CCSD(T)//ωB97X-D3(BJ) predicts that the formation of the SiCl⁺/CF3⁻ ion pair in electron collisions with free Si(CF3)Cl molecules (remark: not checked against measurements) has a 0 K thermochemical limit for the reaction of 8.48 eV.

B2GP-PLYP-D3(BJ)//ωB97X-D3(BJ) predicts that the gas-phase dissociative electron attachment e⁻ + SiCl(OEt) → SiCl⁻ + OEt (remark: not checked against measurements; a structure keeps a stray imaginary mode) has a 0 K thermochemical limit for the reaction of 3.64 eV.

ωB97M-V//ωB97X-D3(BJ) gives dissociative ionization of gaseous Rh(CO)(NO) by electron impact to give Rh(NO) + CO⁺ + 2 e⁻ (remark: not checked against measurements) a 0 K thermochemical limit for the reaction of 15.87 eV.

PBE0-D3(BJ)//ωB97X-D3(BJ) predicts that the gas-phase ion-pair formation e⁻ + Ru(CO)4(NH3) → Ru(CO)3(NH3)⁻ + CO⁺ + e⁻ (remark: not checked against measurements) has a 0 K thermochemical limit for the reaction of 14.58 eV.

r2SCAN-D4//ωB97X-D3(BJ) predicts that the AlH + Cl⁺ + 2e⁻ channel in the electron ionization of gas-phase AlHCl (remark: not checked against measurements) has a 0 K thermochemical limit for the reaction of 17.02 eV.

CCSD(T)//ωB97X-D3(BJ) predicts that the gas-phase dissociative ionization e⁻ + EtOH → C2H5⁺ + OH + 2 e⁻ (parent molecule: ethanol) has a 0 K thermochemical limit for the reaction of 12.05 eV.

r2SCAN-D4//ωB97X-D3(BJ) gives the gas-phase dissociative electron attachment e⁻ + TiMeF3 → TiMeF2 + F⁻ (remark: not checked against measurements) a 0 K thermochemical limit for the reaction of 3.00 eV.

PBE0-D3(BJ)//ωB97X-D3(BJ) predicts that the gas-phase dissociative ionization e⁻ + CdH2 → CdH + H⁺ + 2 e⁻ (remark: not checked against measurements) has a 0 K thermochemical limit for the reaction of 16.56 eV.